Simulation summary

Formula & Symmetry & System & Functional & Remark & Result \\
\hline
MnFe2Ni3 & Pmma & +1.5% uniaxial strain along [001], other dimensions held & PET-OMat-S (machine-learned potential) & - & E$_{strain}$ 1.722 meV/atom; uniaxial stress (tension positive) 3.203 GPa \\
Si$_{3}$GeSn$_{2}$ & Cm & [001] axis strained uniaxially by -1.5% & GGA-PBEsol & - & E$_{strain}$ 1.904 meV/atom; uniaxial stress (tension positive) -1.597 GPa \\
wurtzite GaAs & P6$_{3}$mc & [0001] axis strained uniaxially by +2.4% & AM05 & - & E$_{strain}$ 5.572 meV/atom; uniaxial stress (tension positive) 3.145 GPa \\
Mg3Sb2 & P-3m1 & +1.6% uniaxial strain along [0001] & DFT-LDA & - & E$_{strain}$ 1.492 meV/atom; uniaxial stress (tension positive) 1.217 GPa \\
GaScN$_{2}$ & P3m1 & biaxially strained by -2% in the (11$\bar{2}$0) plane & PET-OMAD-S (machine-learned potential) & - & E$_{strain}$ 7.151 meV/atom; direction-averaged in-plane stress σ$_{ip}$ (positive for tension) -4.328 GPa \\
Sn$_{2}$Fe & Fmmm & [001] axis strained uniaxially by -2% & CHGNet 0.3.0 (machine-learned potential) & - & E$_{strain}$ 1.296 meV/atom; uniaxial stress (tension positive) -1.124 GPa \\
AgCrP2Se6 & - & sheet, +3.6% uniaxial strain in its plane, at right angles to a shortest lattice vector & SevenNet-0 (machine-learned potential) & - & E$_{strain}$ 3.222 meV/atom; uniaxial stress as force per unit width (positive for tension) 0.813 N/m \\
WMoSSe3 & Cm & +1.8% shear strain between [010] and [100] & GFN1-xTB (tight binding) & - & E$_{strain}$ 0.341 meV/atom; shear stress 0.330 GPa \\
GaInO$_{3}$ & R3c & [0001] axis strained uniaxially by +4.5% & r²SCAN & - & E$_{strain}$ 14.21 meV/atom; uniaxial stress (tension positive) 9.258 GPa \\
Mn$_{4}$CaEuP$_{4}$ & P2/m & +1.6% (001) biaxial strain, out-of-plane dimension fixed & MACE-MPA-0 (machine-learned potential) & - & E$_{strain}$ 4.450 meV/atom; direction-averaged in-plane stress σ$_{ip}$ (positive for tension) 2.478 GPa \\
Na2HgO2 & I4/mmm & +3.6% shear strain between [100] and [001] & DFT-LDA & - & E$_{strain}$ 0.522 meV/atom; shear stress 0.412 GPa \\
NaOH & Pbcm & +1.5% (010) biaxial strain, out-of-plane dimension fixed & MACE-MPA-0+D3(BJ) (machine-learned potential) & doubtful: it relaxed to a cell whose proportions differ from the given one's by over 8% & E$_{strain}$ 1.453 meV/atom; direction-averaged in-plane stress σ$_{ip}$ (positive for tension) 1.529 GPa \\